Calculated properties

When Li8Ca3MgF16 [P4mm, No. 99] is calculated with r2SCAN, the formation energy per atom is -3.56 eV per atom. When Tm2Cd6Zn [P-1, No. 2] is calculated with r2SCAN, the formation energy per atom is -0.25 eV per atom.